| compound | case | theory | remark | result |
|---|---|---|---|---|
| near-interface oxygen vacancy in a-HfO2/a-Al2O3 | mixed Al/Hf coordination (1 Al, 2 Hf), 0.3 Å inside a-Al2O3 from interface 2 | DFT-HSE06 | one site in one model; the glass itself may hold the carrier; the defect moves or rebonds away from this site; not converged with the cell's size; a lower structure may be missing; this method missed its lab check | transition level above valence band of amorphous HfO2 (+2/0) 4.78 eV; transition level below conduction band of amorphous HfO2 (+2/0) 0.78 eV; transition level above valence band of amorphous Al2O3 (+2/0) 4.54 eV; transition level below conduction band of amorphous Al2O3 (+2/0) 0.89 eV |
| H_i near the a-HfO2/a-SiO2 interface | within amorphous SiO2, 0.7 Å off interface 2, attached to 1 O in charge state q = +1, to 1 Hf in charge state q = -1 | DFT-r2SCAN | one site in one model; its depth differs with its charge; the same calculation in HSE06 missed its lab check | transition level above valence band of amorphous HfO2 (+1/-1) 2.93 eV |